Calculated properties

monoclinic C2H8N4O3 (No. 14), pressurized to 2 GPa by TASK (remark: doubtful) → hole mass (harmonic mean over directions) 3.548 m_e
trigonal PtGe4 (No. 152) by PBEsol → elastic constant C33 181.7 GPa, elastic constant C44 59.75 GPa, Poisson's ratio (Hill average) 0.279, longitudinal speed of sound in a polycrystal 4.423 km/s, transverse speed of sound in a polycrystal 2.449 km/s, elastic Debye temperature 311.2 K
rhombohedral Ga3Se3S (No. 166) by PBEsol → elastic constant C33 113.3 GPa, elastic constant C44 18.37 GPa, Poisson's ratio (Hill average) 0.364, longitudinal speed of sound in a polycrystal 4.186 km/s, transverse speed of sound in a polycrystal 1.933 km/s, elastic Debye temperature 233.6 K
trigonal Cu3Y3SeS5 (No. 157) by r2SCAN → hole mass (harmonic mean over directions) 0.559 m_e
Bi2O2Te (I4/mmm), +2.4% biaxial strain in the (100) plane, other dimensions held by LDA → density of states within about 0.2 eV of the Fermi level 0.078 states/eV per atom
trigonal PtFe2Co3 (No. 156) by MACE-MPA-0 (machine-learned potential) → bulk modulus 186 GPa
CoRh3As4P4 (P1) by PBEsol → energy of formation -0.6 eV per atom
tetragonal Ni2PdSi6 (No. 139) by PBEsol → volume 14 Å³ per atom